{"formula": "Co8 Fe4 Mn3 Zn1", "sg": "Pm-3m", "xc": "r2SCAN", "formation energy [eV/atom]": -0.16}
{"formula": "Al4 Ga3 I16 Tl1", "sg": "P1", "xc": "r2SCAN", "formation energy [eV/atom]": -0.69}
{"formula": "Ru1 Si1 V2", "sg": "F-43m", "xc": "r2SCAN", "formation energy [eV/atom]": -0.55}
{"formula": "Cd1 Mg1 Na2 P2", "sg": "P3m1", "xc": "r2SCAN", "formation energy [eV/atom]": -0.54}
{"formula": "Mg1 O3 Pt1", "sg": "R-3", "xc": "HSE06", "formation energy [eV/atom]": -1.44}
{"formula": "Al2 As4 Cd1 In4 Se4", "sg": "I-4m2", "xc": "r²SCAN+rVV10", "formation energy [eV/atom]": -0.56}
{"formula": "SrGe8", "sg": "P-3m1", "xc": "HSE06", "formation energy [eV/atom]": -0.14}
{"formula": "Ba4 Bi2 Cd2 O12", "sg": "Cm", "xc": "r2SCAN", "formation energy [eV/atom]": -1.85}
{"formula": "Ba1 Bi3 Li1 Mn1", "sg": "P4/nmm", "xc": "r²SCAN+rVV10", "formation energy [eV/atom]": -0.57}
{"formula": "Ir1 S1 Sb1 Se1 Zn1", "sg": "Pca21", "xc": "r²SCAN+rVV10", "formation energy [eV/atom]": -0.68}
{"formula": "PtSe2", "sg": "R-3m", "xc": "HSE06+D3", "formation energy [eV/atom]": -0.36}
{"formula": "Bi1 K1 O6 Ti2", "sg": "Amm2", "xc": "r2SCAN", "formation energy [eV/atom]": -2.67}
{"formula": "Sc2 Se1 Te1", "sg": "R3m", "xc": "r2SCAN", "formation energy [eV/atom]": -1.57}
{"formula": "Ag1 Ba2 O4 Sc1", "sg": "P4/mmm", "xc": "r²SCAN+rVV10", "formation energy [eV/atom]": -2.77}
{"formula": "Al6 Ba3 O16 Si2", "sg": "P1", "xc": "r2SCAN", "formation energy [eV/atom]": -3.27}
{"formula": "ThNi2Si2", "sg": "I4/mmm", "xc": "r2SCAN", "formation energy [eV/atom]": -0.85}
{"formula": "Fe15 Si7 Ti6", "sg": "R-3", "xc": "r2SCAN", "formation energy [eV/atom]": -0.45}
{"formula": "monoclinic yttria", "experiment": "Y2O3 (α, Ia-3): formation enthalpy -1905.4 kJ/mol (298 K)", "xc": "r2SCAN", "formation energy [eV/atom]": -3.84}
{"formula": "Al1 As1 Be2 Se2", "sg": "Cmc21", "xc": "HSE06", "formation energy [eV/atom]": -0.77}
{"formula": "Ag1 Ba5 P3", "sg": "P63/mcm", "xc": "r2SCAN", "formation energy [eV/atom]": -0.99}
{"formula": "Cl1 F4 P1", "sg": "Cmcm", "xc": "r²SCAN+rVV10", "formation energy [eV/atom]": -2.41}
{"formula": "Cu1 Na2 O4 Ti1", "sg": "P-1", "xc": "r²SCAN+U", "formation energy [eV/atom]": -2.17}
{"formula": "As1 Ge2 P3 Zn2", "sg": "C2", "xc": "HSE06", "formation energy [eV/atom]": -0.26}
{"formula": "Ga1 Sb1 Te1", "sg": "R-3m", "xc": "r²SCAN+D4", "formation energy [eV/atom]": -0.25}
{"formula": "Al1 La1 N2", "sg": "P3121", "xc": "HSE06", "formation energy [eV/atom]": -1.46}
{"formula": "N3 W1 Y1", "sg": "C2/c", "xc": "HSE06", "formation energy [eV/atom]": -1.03}
{"formula": "Ge1 H1 La1 Zn1", "sg": "P3m1", "xc": "HSE06", "formation energy [eV/atom]": -0.76}
{"formula": "B1 Pt1 Rh5 Zr2", "sg": "I4mm", "xc": "r2SCAN", "formation energy [eV/atom]": -0.92}
{"formula": "defect chalcopyrite HgAl2Te4", "xc": "r²SCAN+rVV10", "formation energy [eV/atom]": -0.45}
{"formula": "2H-tin disulfide", "experiment": "formation enthalpy -153.6 kJ/mol (hexagonal, 298.15 K)", "xc": "r²SCAN+rVV10", "formation energy [eV/atom]": -0.52}
{"formula": "Cd5 Mg3 N1 Sb1", "sg": "P4mm", "xc": "r2SCAN", "formation energy [eV/atom]": -0.34}
{"formula": "NaInSn2P4", "sg": "I-4", "xc": "r2SCAN", "formation energy [eV/atom]": -0.18}